Calculations on gaseous tBu-amd⁺ (singlet, rearranged, cation of: the neutral radical of the N,N'-di-tert-butylacetamidinato ligand) with ωB97X-D3(BJ) yield a ZPVE of 8.195 eV.